Simulation summary

When threefold F beside Si in polar HfO2 at Δμ(O) = −3.7 eV is calculated with r2SCAN (Freysoldt), the thermal trap depth of the first electron is 0.687 eV, the optical trap depth of the first electron is 2.83 eV and the binding energy (BE) is 0.223 eV.